r2SCAN+rVV10 predicts that the reaction SiH2Cl2(g) → SiH2Cl* + Cl* (dissociative adsorption; the two halves go to facing atoms of two dimer rows) at whichever two nearby dimer atoms give the lowest path (bare Ge and bare Ge) on clean Ge(001)-2×1, strained by −1.5% in its plane (2.48 nm² cell) (remark: not checked against measurements) has an adsorption energy before reaction (negative if bound) of -0.43 eV, a reaction energy (from the separated reactants to the product) of -1.16 eV and a reaction energy (from the separated reactants to the product, at the best site found) of -1.21 eV. rev-vdW-DF2//r2SCAN+rVV10 predicts that the reaction O-GaMe2* + H → O-GaMe(CH2)* + H2 (hydrogen abstraction by a radical; following O-H* + GaMe3 → O-GaMe2* + CH4; the grafted Ga is bonded to one O and one OH of the surface) on OH-terminated α-cristobalite SiO2(101) with 4.9 OH nm⁻² as single silanols (1.63 nm² supercell) (remark: not checked against measurements; no other adsorption site was searched) has an adsorption energy before reaction (negative if bound) of -0.02 eV. r2SCAN+rVV10 predicts that the etch step (*N)SiF3 + COF2(g) → *N(COF) + SiF4(g) (COF2 breaking the last Si-N back bond; once the site has reacted with 2 HF) on amorphous Si3N4 with F and NH surface densities of 4.3 and 4.3 nm⁻², respectively (Si site with initial Si-F bond lengths of 1.57, 1.58 and 1.58 Å and Si-N of 1.67 Å, cleavage of the 1.67 Å bond, 1.16 nm² surface cell) (remark: not checked against measurements; one patch of a glass that a learned potential made; one site of one small amorphous model; the surface is metastable, as it has a lower form) has an adsorption energy before reaction (negative if bound) of -0.47 eV and a reaction energy (from the separated reactants to the separated products, at the best site found) of -1.00 eV. RPBE//r2SCAN+rVV10 gives the reaction Ga(CH3)3(g) → Ga(CH3)2* + CH3* (dissociative adsorption; Ga(CH3)2 goes to the As atom and CH3 to the In atom) at two bonded surface atoms (bare In and bare As) on clean (110) face of InAs (1.57 nm² surface cell) (remark: not checked against measurements) an adsorption energy before reaction (negative if bound) of 0.13 eV and a reaction energy (from the separated reactants to the product) of 0.08 eV. r2SCAN+rVV10 gives the etch step (*Si)2(*SiI)SiI + HI(g) → (*Si)2SiI2 + *SiHI (HI breaking the Si-Si dimer bond) on Si(100)-(2×1), with one I on each dimer atom (1.18 nm² cell) (remark: not checked against measurements; includes the strain of a crowded layer) an adsorption energy before reaction (negative if bound) of -0.23 eV and a reaction energy (from the separated reactants to the product) of 1.52 eV. RPBE//r2SCAN+rVV10 predicts that the reaction O-Hf(C5H5)(NMe2)2* + O3 → O-Hf(NMe2)2(C5H5O3)* (oxidant's insertion; following O-H* + HfCp(NMe2)3 → O-Hf(C5H5)(NMe2)2* + HNMe2; the grafted Hf is bonded to two O of the surface) on hydroxylated (-111) surface of monoclinic HfO2, bearing 2.3 terminal and 2.3 bridging OH groups per square nanometre (1.31 nm² surface cell) (remark: not checked against measurements) has an adsorption energy before reaction (negative if bound) of -0.01 eV and a reaction energy (from the separated reactants to the product) of -0.38 eV. r2SCAN+rVV10 predicts that the reaction Si-H* + SiH3(NiPr2) → Si-SiH3* + HNiPr2 (ligand exchange on a hydrogen-ended surface) on Si0.5Ge0.5 (100) (2x1, H termination, 1 H/dimer atom) (1.22 nm² surface cell) (remark: not checked against measurements; one random arrangement of the alloy) has an adsorption energy before reaction (negative if bound) of -0.45 eV and a reaction energy (from the separated reactants to the separated products) of -0.03 eV. ωB97M-V//r2SCAN+rVV10 predicts that the ligand transfer F* + TiCl4 → Cl* + TiFCl3, which hands Cl to a top Zn atom (originally bonded to 5 F) on ZnF2(110) (1.65 nm² cell) (remark: not checked against measurements) has an adsorption energy before reaction (negative if bound) of -1.55 eV, a reaction energy (from the separated reactants to the separated products) of -0.43 eV, a reaction energy (from the separated reactants to the adsorbed products, before desorption) of -0.87 eV and a desorption energy of the gaseous product of 0.44 eV. RPBE//r2SCAN+rVV10 gives the etch step CH3F(g) → CH3 (on 1 O) + F (on 1 Ir) (CH3F breaking its C-F bond) on bare (110) facet of IrO2 (1.20 nm² surface cell) (remark: not checked against measurements) an adsorption energy before reaction (negative if bound) of -0.24 eV and a reaction energy (from the separated reactants to the product) of -1.49 eV. HSE06-D3(BJ)//r2SCAN+rVV10 gives the reaction SiH2(g) + CH3* → CH2(SiH3)* (insertion in a surface bond) at a surface Si atom at a step's edge on otherwise H-covered 4H-SiC(000-1) with bilayer steps (a neighbouring Si bears H, 2.62 nm² cell) (remark: not checked against measurements; a structure isn't fully relaxed) an adsorption energy before reaction (negative if bound) of -0.63 eV and a reaction energy (from the separated reactants to the product) of -2.64 eV. rev-vdW-DF2//r2SCAN+rVV10 gives the reaction SiHCl3(g) → SiHCl2* + Cl* (dissociative adsorption) at the two atoms of one dimer (bare Ge and bare Ge) on otherwise H-covered Si0.75Ge0.25(001)-2×1, strained to the lattice of Si (−1.0%) (2.36 nm² cell) (remark: not checked against measurements; one random arrangement of the alloy) an adsorption energy before reaction (negative if bound) of -0.39 eV and a reaction energy (from the separated reactants to the product) of -1.44 eV.